Q: What does DD-RSH-CAM give for Ar at an interstitial site in ordered Sc0.125Al0.875N in Cm (alloy with ordered site occupancies) (remark: the guest may have taken a host atom's site)?
A: The distance from the Ar atom to its nearest neighbour, Al (charge +3) is 2.40 Å and the distance from the Ar atom to its nearest neighbour, Al (charge +2) is 2.40 Å.